Simulation summary

With DFT (r2SCAN), we obtain for In at the Y position in BiO₂Y₂ in I4/mmm (substitution level 1/10) a substitution energy of 5.2 eV. Calculations on Hg at the Ga position in ordered Ga₀.₂₅Al₀.₇₅As₀.₅Sb₀.₅ in P3m1 (substitution level 1/4) with MACE-MPA-0 (machine-learned potential) yield a substitution energy of 0.9 eV. With DFT (r2SCAN), we obtain for Te substituting for As in Al4P2AsSb in Amm2 (1 in 6) (remark: doubtful) a substitution energy of 1.1 eV. With MACE-MPA-0 (machine-learned potential), we obtain for Se substituting for S (site 1 of 4) in WMo2SnS8 in P-6m2 (1 in 24) (remark: doubtful: it includes the strain energy of another functional's geometry) a substitution energy of 0.4 eV. With vdW-DF-C09, we obtain for V substituting for Zn (4-fold site) in Zn2Mo3O8 in P63mc (1 in 4) (remark: doubtful: it includes the strain energy of another functional's geometry) a substitution energy of -0.9 eV. Calculations on S substituting for O (next to 3 Lu) in La2LuScO6 in P-6m2 (1 in 24) with hybrid DFT (HSE06) yield a substitution energy of 3.3 eV. Calculations on Ti at the Hf position in C₃Hf₂Nb in P3̄m1 (substitution level 1/8) with hybrid DFT (HSE06) (remark: doubtful: it includes the strain energy of another functional's geometry) yield a substitution energy of 0.4 eV. Calculations on Se at the S position (6-fold site) in BaMg₂S₃ in Immm (substitution level 1/27) with DFT (r2SCAN) yield a substitution energy of 0.3 eV. Calculations on Sn at the Si position in C₂SiTi₃ MAX phase (substitution level 1/8) with DFT (r2SCAN) yield a substitution energy of 0.5 eV. Calculations on Si substituting for As (7-fold site) in CaAs2 in Pnma (1 in 16) with DFT (LDA) (remark: doubtful: it includes the strain energy of another functional's geometry) yield a substitution energy of 0.8 eV. Calculations on Au at the Rh position (14-fold site) in Ga₄Rh₃ in R3̄m (substitution level 1/12) with DFT (LDA) (remark: doubtful: it includes the strain energy of another functional's geometry) yield a substitution energy of 1.1 eV. With DFT (PBEsol), we obtain for C substituting for N (site 2 of 4) in Hf3Zr5N8 in P-1 (1 in 16) a substitution energy of 1.6 eV. Calculations on Si at the Sb position in Mg₂NiRhSb₂ in C2/c (substitution level 1/8) with DFT (PBEsol) yield a substitution energy of 0.0 eV. Calculations on Ba at the Sr position in As₂Cu₂LaSr in P3̄m1 (substitution level 1/4) with BLYP (remark: doubtful: it includes the strain energy of another functional's geometry) yield a substitution energy of 0.2 eV. Calculations on Rh substituting for Ga (site 2 of 2) in hexagonal Ga2S3 in P61 (1 in 12) with PET-OMat-S+D3(BJ) (machine-learned potential) yield a substitution energy of 1.6 eV. Calculations on Al substituting for Sn in SrLa2SnO6 in P21/c (1 in 4) with DFT (PBEsol) yield a substitution energy of -1.3 eV. Calculations on Ca at the K position in β-KP₂SbSe₆ (substitution level 1/4) with DFT (r2SCAN) yield a substitution energy of -0.4 eV. Calculations on Ni at the Cu position in CuGaHg₂Te₄ in I4̄2m (substitution level 1/4) with rev-vdW-DF2 (remark: doubtful: it includes the strain energy of another functional's geometry) yield a substitution energy of 0.5 eV. Calculations on Cd at the Zn position in perovskite zinc metagermanate in Pnma (substitution level 1/8) with r²SCAN+D3(BJ)-ATM+SOC (remark: doubtful: the cell isn't fully relaxed) yield a substitution energy of 0.9 eV. Calculations on Sn substituting for Bi (8-fold site) in BaCaZnBi2 in Cmc21 (1 in 12) with DFT (PBEsol) yield a substitution energy of 0.6 eV. With hybrid DFT (HSE06), we obtain for H at the O position (2-fold site) in magnesium metavanadate in C2/m (substitution level 1/36) (remark: doubtful: it includes the strain energy of another functional's geometry) a substitution energy of 3.2 eV. Calculations on In substituting for Ge (site 2 of 7) in Y4Ge7 in P21 (1 in 28) with DFT (r2SCAN) yield a substitution energy of 0.6 eV. Calculations on Rh at the In position in cubic indium germanate (substitution level 1/8) with mBEEF (remark: doubtful: it includes the strain energy of another functional's geometry) yield a substitution energy of 3.6 eV. Calculations on Ge at the Si position (5-fold site) in ordered CaPd₂Sn₀.₅Si₁.₅ in P4̄m2 (substitution level 1/12) with DFT (PBEsol) yield a substitution energy of 0.2 eV.